(213) tetragonal Si<sub>2</sub>BP surface (I-42d)
functional: r2SCAN
remark: may be polar
surface energy: 1.85 J m⁻²

AlB2-type ZrB2 (P6/mmm)
functional: r2SCAN
D<sub>calc</sub>: 6.07 g/cc
energy relative to the most stable decomposition products: -279 meV per atom
E<sub>coh</sub> per atom: 7.09 eV/atom
total density of states (TDOS) at E<sub>F</sub>: 0.09 per eV per atom
experiment: density 6.09 g/cm³ (AlB2 type, X-ray density), cohesive energy 484.15 kcal/mol (derived from formation enthalpy at 298 K)

tetragonal Cu<sub>4</sub>AlS<sub>5</sub> (I-4)
functional: r2SCAN
formation enthalpy: -0.56 eV/atom

tetragonal CaLaCu<sub>2</sub>O<sub>4</sub> (I4/mmm)
functional: r2SCAN
spectral width of the transparent region above the lowest plasmon frequency: 0.32 eV
width of the hyperbolic energy window: 1.16 eV
chroma: 14
CIELAB L*: 44
a* (redness/greenness): -13
color coordinate b*: -3